r2SCAN+rVV10 run on Ba2HgSb2 (space group Cmc21) finished: mean electron effective mass = 0.16 m_e
r2SCAN+rVV10 run on CdInPSe (space group R3m) finished: mean electron effective mass = 0.09 m_e
DFT-r2SCAN run on WMoO₆ (space group R3m) finished: mean electron effective mass = 1.30 m_e
DFT-r2SCAN run on Na2Hg2IrO6 (space group C2/m) finished: mean electron effective mass = 13.00 m_e
DFT-r2SCAN run on barium aluminum niobate (Ba₂AlNbO₆) (space group Fm3̄m) finished: mean electron effective mass = 1.30 m_e
r2SCAN+rVV10 run on C₃H₇N₁₁O₂ (space group Cc) finished: mean electron effective mass = 14.00 m_e
r2SCAN+rVV10 run on C18H15NO3 (space group P-1) finished: mean electron effective mass = 2.90 m_e
r2SCAN+rVV10 run on PbAl₂I₂Br₆ (space group C2/m) finished: mean electron effective mass = 1.00 m_e
DFT-r2SCAN run on CaHfF₆ (space group Cmme) finished: mean electron effective mass = 8.70 m_e
r2SCAN+rVV10 run on Tl₂CaCl₃F (space group Immm) finished: mean electron effective mass = 0.52 m_e
DFT-r2SCAN run on SmTmS₃ (space group Pnma) finished: mean electron effective mass = 0.39 m_e
DFT-r2SCAN run on Ca₃H₅Cl (space group Cmcm) finished: mean electron effective mass = 1.10 m_e
DFT-r2SCAN run on cubic distrontium silicide (space group Fm3̄m) finished: mean electron effective mass = 0.68 m_e
r2SCAN+rVV10 run on Rb₂YScTe₄ (space group P2/m) finished: mean electron effective mass = 0.70 m_e
DFT-r2SCAN run on Ag₅PdF₈ (space group I4̄) finished: mean electron effective mass = 17.00 m_e
DFT-r2SCAN run on Li3Ru2O6 (space group C2/m) finished: mean electron effective mass = 3.60 m_e
r2SCAN+rVV10 run on (NH4)2TeBr6 (space group Fm-3m) finished: mean electron effective mass = 0.37 m_e
r2SCAN+rVV10 run on C₇H₇ClN₂ (space group P1̄) finished: mean electron effective mass = 2.60 m_e
r2SCAN+U run on nickel gallate (NiGa₂O₄) (space group P4₁22) finished: mean electron effective mass = 0.29 m_e
r2SCAN+rVV10 run on K₃NpPu₃Se₈ (space group R3̄m) finished: mean electron effective mass = 3.90 m_e
r2SCAN+rVV10 run on C₃H₁₁IN₂ (space group P2₁/c) finished: mean electron effective mass = 2.10 m_e
DFT-r2SCAN run on Al9Si2O16(BO3) (space group Cm) finished: mean electron effective mass = 0.46 m_e
DFT-r2SCAN run on Hf3TiO8 (space group I-42m) finished: mean electron effective mass = 3.70 m_e
r2SCAN+rVV10 run on Ca₂MgI₆ (space group P3̄1m) finished: mean electron effective mass = 0.72 m_e
DFT-r2SCAN run on Na₂Ca₂IrO₆ (space group C2/m) finished: mean electron effective mass = 9.20 m_e
r2SCAN+rVV10 run on RhS₂O₆F₂ (space group P1̄) finished: mean electron effective mass = 14.00 m_e
DFT-r2SCAN run on HoLu₂N₃ (space group P3̄m1) finished: mean electron effective mass = 0.18 m_e
r2SCAN+rVV10 run on C₄H₁₀Al₃FNO₁₃P₃ (space group P1̄) finished: mean electron effective mass = 0.78 m_e
r2SCAN+rVV10 run on Rb4VS4 (space group P42/nmc) finished: mean electron effective mass = 8.40 m_e
r2SCAN+U run on CaCrB₃O₇ (space group Cmme) finished: mean electron effective mass = 2.00 m_e
r2SCAN+rVV10 run on C₃₆H₃₄N₂NiO₆ (space group P1̄) finished: mean electron effective mass = 2.80 m_e
DFT-r2SCAN run on TlCuUS₃ (space group Cmcm) finished: mean electron effective mass = 2.10 m_e